Calculated properties

Crystal	Space group	Functional	Result
Ag₂HgSiO₄	Fmm2, no. 42	r²SCAN shifted to the HSE06 gap	calculated onset energy in excess of the band gap E_g 0.37 eV; direct absorption edge (α = 10 μm⁻¹) 3.73 eV; direct absorption coefficient at 589 nm 3.5 per μm; maximum theoretical PV efficiency for a 0.5-micrometer-thick absorber (direct absorption only) 21.2 %
C₁₆H₂₆O₂S₂	P1̄, no. 2	r²SCAN+rVV10	EFG V_zz (O) 16.0 ×10²¹ V/m²; EFG asymmetry parameter η at the O site 0.29; O NQCC (absolute value) 9.91 MHz; highest O NQR frequency 2.93 MHz; EFG V_zz (S) -17.6 ×10²¹ V/m²; EFG asymmetry parameter η at the S site 0.30
Sc-Ru-Pd-In compound Sc₄RuPd₂In	R3̄m, no. 166	DFT (r2SCAN)	average partial charge on scandium by Bader partitioning 1.53 e; average partial charge on ruthenium by Bader partitioning -1.90 e; average partial charge on palladium by Bader partitioning -1.60 e; average partial charge on indium by Bader partitioning -1.03 e
thallium scandium protactinium telluride (Tl₃ScPa₂Te₆)	C2/m, no. 12	r²SCAN+rVV10	net magnetization 0.12 T; P(E_F) 100 %
yttrium tantalum rhodium germanide (Y₂TaRh₄Ge₃)	P4̄m2, no. 115	DFT (r2SCAN)	ε″ (interband, 0.5 eV) 62; ε″ (interband, 0.75 eV) 27; ε″ (interband, 1 eV) 33; ε″ (interband, 1.25 eV) 24; ε″ (interband, 1.5 eV) 21; ε″ (interband, 2 eV) 16
Na4CePu3S8	R-3m	r²SCAN shifted to the HSE06 gap	calculated onset energy in excess of the band gap E_g 0.02 eV; direct absorption edge (α = 10 μm⁻¹) 3.06 eV; direct absorption coefficient at 589 nm 0.00 per μm; maximum theoretical PV efficiency for a 0.5-micrometer-thick absorber (direct absorption only) 12.7 %
pirquitasite (silver zinc tin sulfide)	I4̄, no. 82	r²SCAN + SOC	valence-band spin splitting 2 meV; linear spin-splitting coefficient for holes 0.09 eV Å; spin-orbit-induced spin splitting in the conduction band 0.00 meV; conduction-band spin-splitting coefficient α 0.05 eV Å
AcBi₂O₄At	P4/mmm, no. 123	DFT (r2SCAN)	hole effective mass in the ab plane 0.40 m_0